Computed values

1. NdCuSi (P63/mmc): DFT-PBEsol net moment 1.07 μB/atom